| Formula | Case | Functional | Remark | Equilibrium charge state with E_F = E_VBM of GaAs [e] | Charge state with the lowest formation energy for E_F at the CBM of GaAs [e] |
|---|---|---|---|---|---|
| near-interface As vacancy at Al2O3 on As-terminated GaAs(001) | 6.5 Å into the GaAs from interface 1, the upper As-terminated (001) face of GaAs against Al2O3, at a site bonded to 4 Ga | HISS | one site in one model; shallow levels aren't counted; the defect moves or rebonds away from this site | 3 | -3 |